At the r2SCAN+U+rVV10 level, Re2TaNi2BiO14 (space group P3) shows a V/N of 13.6 Å^3/atom.
At the r2SCAN level, GaCo2B2 (space group Immm) shows a V/N of 9.6 Å^3/atom.